Simulation summary

Crystal; Symmetry; Case; Theory; Remark; Result; experiment
BaNiO₃ (barium nickel oxide); P6₃mc; -; DFT-HSE06; -; "calculated maximum bandgap in the neighbourhood of the Fermi energy 3.223 eV; calculated highest occupied to lowest unoccupied eigenvalue gap 3.223 eV"; -
Y₂Zn₂Al intermetallic; P4/mbm; -; DFT-r2SCAN; -; N(E) within ~0.4 eV of EF 0.767 states/eV per atom; -
CaYAuSn intermetallic; F4̄3m; (110) facet, film thickness 7.8 Å; mBEEF; doubtful; N(E) within ~0.2 eV of EF 0.366 states/eV per atom; -
TaNbMoP₃ (tantalum niobium molybdenum phosphide); Amm2; (010) facet, film thickness 8.1 Å; DFT-PBEsol; doubtful: the cells may differ in a second way, such as a distortion that only some of them made, so their differences needn't come from the stated change; E_surf 2.73 J/m^2; -
La₂Pt₂In intermetallic; P4/mbm; lead substituting for indium, 1 out of 6; DFT-r2SCAN; -; N(E) within ~0.4 eV of EF 0.588 states/eV per atom; -
Ti5ZnAl2; C2/m; -; DFT-PBEsol; doubtful: it relaxed to a cell whose proportions differ from the given one's by over 8%; N(E) within ~0.4 eV of EF 0.970 states/eV per atom; -
BaZnAlSi2; I-4m2; (100) surface, 8.9 Å film; DFT-r2SCAN; -; work function Φ 3.41 eV; -
cooperite (PtS); -; molybdenum substituting for platinum, 12.5% Mo-doped; B1WC; doubtful; "calculated maximum bandgap in the neighbourhood of the Fermi energy 0.490 eV; calculated highest occupied to lowest unoccupied eigenvalue gap 0.490 eV"; undoped PtS (P42/mmc): optical gap = 0.8 eV (298 K)
HfTi2C3; I4/mmm; -; DFT-HSE06; -; N(E) within ~0.4 eV of EF 0.100 states/eV per atom; -
CaMgZn₂Al₂ intermetallic; P3̄m1; silver substituting for zinc, 1 out of 12; DFT-PBEsol; -; N(E) within ~0.4 eV of EF 0.396 states/eV per atom; -
AgCdInSe₃ (silver cadmium indium selenide); Cm; -; MACE-MPA-0+D3(BJ) (machine-learned potential); -; "G_Hill 9.82 GPa; VRH Young's modulus 27.51 GPa; isotropic Poisson ratio (VRH) 0.401; vL (polycrystal) 3.252 km/s; polycrystalline transverse sound velocity 1.323 km/s; ΘD (elastic) 146.5 K"; -
Ag4 O4 S1 Te1; P2₁3; tin substituting for sulfur, 1 out of 4; DFT-r2SCAN; -; ΔE_sub 3.95 eV; -
K2Mg2Si2O7; P-31m; (10-10) surface, 8.8 Å film; sX-LDA; -; calculated electronic band gap 4.49 eV; -
ordered GaTe₀.₅Se₀.₅; P6₃mc; ultrathin sheet, 2-layer slab; r²SCAN+D3(BJ); -; cleaving energy 0.27 J/m^2; -
RhCo intermetallic; -; film with its surfaces parallel to the (110) planes, film thickness ~9 Å, {100}-oriented with respect to the parent cubic axes, Nb in place of the outermost Co; MS-B86bl; -; net magnetization 0.64 μB/atom; -
S2 Se1 Zn3; I4̄m2; neutral sulfur-on-selenium antisite, 30-atom host supercell, chemical potentials taken from the elemental phases; DFT-r2SCAN; -; formation enthalpy -0.33 eV; -